Simulation summary

[AMSET without the carriers' screening of phonons (r2SCAN's bands fitted to HSE06's, with spin-orbit coupling)] zirconium dibromide (space group R-3m, no. 166), temperature: 600, bands: hse06, carriers: electrons, doping: 19: mobility of electrons at 600 K by AMSET = 116 cm²/(V s), mobility of electrons at 600 K by AMSET along the second-best axis = 113 cm²/(V s), share of polar phonons in the pure crystal's scattering of electrons at 600 K = 47 %, rate at which polar phonons scatter electrons in the pure crystal at 600 K = 10.0 per ps, mobility with 10¹⁹ electrons per cm³ at 600 K by AMSET = 50 cm²/(V s), conductivity with 10¹⁹ electrons per cm³ at 600 K by AMSET = 80 S/cm
[HSE] rocksalt calcium polonide: calculated least direct gap = 2.48 eV
[r²SCAN] GaNi₂Hf₂Sb (space group I-42d, no. 122): density = 10.43 g/cm³, energy above competing phases = -65 meV/atom, cohesive energy = 5.29 eV/atom
[r²SCAN] calcite-type InBO3 (space group R-3c), (10-14) surface: ionization potential = 7.1 eV
[r2SCAN+U] MoBO₃ (space group R-3c, no. 167), temperature: 300, grain: 20: share of the heat-carrying phonons' scattering that is by four-phonon collisions at 300 K by the Boltzmann equation in r2SCAN+U = 3.1 %, free path beyond which half of the heat is carried at 300 K by the Boltzmann equation in r2SCAN+U = 94.8 nm
[Eliashberg theory (on r2SCAN's linear response, with PBEsol's spin-orbit correction)] BiSc₂O (space group P4/nmm, no. 129): product of λ and the phonons' mean square energy in r2SCAN, with any correction for spin-orbit coupling = 273 meV², logarithmic mean energy of the phonons that couple in r2SCAN, with any correction for spin-orbit coupling = 17.8 meV
[r²SCAN] Si₁₃C₁₄P(11-20) slab (space group R3, no. 146): surface energy = 3.2 J/m²
[HSE06 with spin-orbit coupling where it matters, averaged at 300 K, over all directions] ZrTeSe₂ (space group P2₁/c, no. 14): mean hole mass in HSE06 = 0.85 mₑ
[an independent-particle absorption spectrum (r2SCAN+rVV10, shifted to HSE06's gap)] ZnY₂S₄ thiospinel: calculated height of the onset of absorption above the band gap = 1.39 eV, birefringence at 589 nm = 0.000, refractive index at 589 nm = 2.53
[r²SCAN] Li2Y6N7 (space group R-3): net magnetic moment = 0.0 μB per atom
[r2SCAN+rVV10] Bi₂Y₃Te₃ (space group P4/nmm, no. 129): net magnetic moment = 0.0 μB per atom
[r2SCAN+rVV10] Au₃Ag₃Ge₁₀P₁₂(21-31) slab (space group R3m, no. 160): surface energy = 0.8 J/m²
[r²SCAN] Os₂ThP₂ (space group P3₂21, no. 154): density = 12.42 g/cm³, energy above competing phases = -36 meV/atom, cohesive energy = 6.71 eV/atom
[r²SCAN] Li2HfWN4 (space group Pc): electronic permittivity = 6.25, lowest optical vibration at Γ = 94 cm⁻¹, highest vibration at Γ, with the longitudinal shift = 921 cm⁻¹, mean frequency of the polar vibrations = 357 cm⁻¹
[Meep, on r2SCAN] Ga₃Co₂₀B₆ (space group Fm-3m, no. 225): contrast of the mask's dense lines = 96.3 %, mask's difference in best focus between two pitches = 5.8 nm
[r²SCAN] Ti₃SiB₄ (space group P-6m2, no. 187): density = 4.35 g/cm³, cohesive energy = 6.41 eV/atom, states at Fermi level = 0.214 per eV per atom
[r2SCAN, from the Fermi surface] AgSe (space group F-43m, no. 216): mean plasma frequency = 5.17 eV
[r2SCAN+rVV10] Ga3OCl5 (space group P21/c): net magnetic moment = 0.0 μB per atom
[strained cells' levels (r2SCAN, without spin-orbit coupling)] SnAl₂MgSb₄ (space group I-4, no. 82), temperature: 600, bands: hse06, carriers: electrons, doping: 19: electrons' deformation potential = 1.9 eV
[r²SCAN] Ir₂CoVTaMgSb₃ (space group Pna2₁, no. 33): net magnetic moment = 0.0 μB per atom
[G₀W₀@r2SCAN (with r2SCAN's spin-orbit coupling added)] Ruddlesden-Popper Ba2SnO4 (space group I4/mmm): calculated least direct gap by G0W0 with spin-orbit coupling = 5.15 eV, calculated excess of the least direct gap over the band gap by G0W0 with spin-orbit coupling = 0.35 eV
[r2SCAN, of the electrons alone, at long wavelengths] Sr4GeSiB4O14 (space group P1): birefringence = 0.055, refractive index = 1.709
[r2SCAN+U] TcMoLaSrO₆ (space group Pc, no. 7): largest atomic moment = 1.59 μB, magnetisation = 0.00 T, lead of parallel spins over the best other order = -202 meV per magnetic atom
[r²SCAN] Ti3N (space group P6322): volume = 14 Å³ per atom